Calculated properties

| crystal | functional | remark | result |
|---|---|---|---|
| gas-phase reaction NH3 → NH2 + H | ωB97M(2)//PBE0-D3(BJ) | not checked against measurements | enthalpy of bond dissociation at 298 K 450.0 kJ mol⁻¹ |
| the gas-phase reaction TeCl(SMe) → TeCl + SMe | CCSD(T)//PBE0-D3(BJ) | not checked against measurements; spin-orbit coupling is treated only roughly | enthalpy of bond dissociation at 298 K 212.8 kJ mol⁻¹ |
| gas-phase reaction V(O)Me3 → V(O)Me2 + Me | CCSD(T)//PBE0-D3(BJ) | - | enthalpy of bond dissociation at 298 K 247.9 kJ mol⁻¹ |
| the gas-phase reaction PH2(tBu) → PH(tBu) + H | ωB97M-V//PBE0-D3(BJ) | - | enthalpy of bond dissociation at 298 K 344.5 kJ mol⁻¹; Gibbs free energy of reaction at 298 K and 1 bar 309 kJ mol⁻¹; Gibbs free energy of reaction at 500 K and 1 bar 284 kJ mol⁻¹; Gibbs free energy of reaction at 700 K and 1 bar 258 kJ mol⁻¹ |
| gas-phase reaction InCl3(OH2) → InCl3 + H2O | ωB97M-V//PBE0-D3(BJ) | this method missed its lab check | enthalpy of bond dissociation at 298 K 79.6 kJ mol⁻¹; Gibbs free energy of reaction at 298 K and 1 bar 43 kJ mol⁻¹; Gibbs free energy of reaction at 500 K and 1 bar 18 kJ mol⁻¹; Gibbs free energy of reaction at 700 K and 1 bar -7 kJ mol⁻¹ |
| gas-phase reaction Hf(NHMe)(NMe2)3 → Hf(NMe2)3 + NHMe | ωB97M(2)//PBE0-D3(BJ) | not checked against measurements | enthalpy of bond dissociation at 298 K 416.5 kJ mol⁻¹ |
| gas-phase reaction GaH2(SiMe3) → GaH2 + SiMe3 | CCSD(T)//PBE0-D3(BJ) | not checked against measurements | enthalpy of bond dissociation at 298 K 291.6 kJ mol⁻¹ |
| gas-phase reaction W(CO)5 → W(CO)4 + CO | PBE0-D3(BJ) | this method missed its lab check | enthalpy of bond dissociation at 298 K 195.9 kJ mol⁻¹; molar reaction entropy Δ_rS_m at 298 K and 1 bar 157 J/(mol K) |
| the gas-phase reaction P(NEt2)3 → P(NEt2)2 + NEt2 | CCSD(T)//PBE0-D3(BJ) | not checked against measurements | enthalpy of bond dissociation at 298 K 282.3 kJ mol⁻¹ |
| gas-phase reaction SiMe3 → SiMe2 + Me | CCSD(T)//PBE0-D3(BJ) | - | enthalpy of bond dissociation at 298 K 260.0 kJ mol⁻¹ |
| gas-phase reaction GaH2(SiH3) → GaH2 + SiH3 | ωB97M(2)//PBE0-D3(BJ) | not checked against measurements | enthalpy of bond dissociation at 298 K 289.8 kJ mol⁻¹ |
| gas-phase reaction SnH2(NMe2)2 → SnH2(NMe2) + NMe2 | r2SCAN-D4//PBE0-D3(BJ) | not checked against measurements | enthalpy of bond dissociation at 298 K 205.2 kJ mol⁻¹ |
| the gas-phase reaction Cr(CO)5(NH3) → Cr(CO)4(NH3) + CO | CCSD(T)//PBE0-D3(BJ) | the program warned about an electronic state | enthalpy of bond dissociation at 298 K 147.1 kJ mol⁻¹ |
| gas-phase reaction SnMe3(OCH2CF3) → SnMe3 + OCH2CF3 | ωB97M-V//PBE0-D3(BJ) | not checked against measurements | enthalpy of bond dissociation at 298 K 364.6 kJ mol⁻¹; Gibbs free energy of reaction at 298 K and 1 bar 310 kJ mol⁻¹; Gibbs free energy of reaction at 500 K and 1 bar 270 kJ mol⁻¹; Gibbs free energy of reaction at 700 K and 1 bar 230 kJ mol⁻¹ |
| gas-phase reaction GeCl3(StBu) → GeCl3 + StBu | ωB97M(2)//PBE0-D3(BJ) | not checked against measurements | enthalpy of bond dissociation at 298 K 307.9 kJ mol⁻¹ |
| gas-phase reaction HfCl → Hf + Cl | PBE0-D3(BJ) | not checked against measurements; spin-orbit coupling is treated only roughly | enthalpy of bond dissociation at 298 K 468.2 kJ mol⁻¹; molar reaction entropy Δ_rS_m at 298 K and 1 bar 95 J/(mol K) |